First-principles data

DFT (PBE) predicts that BaLaSc2O5 in P4/mmm has a volume of 15.0 Å3/atom.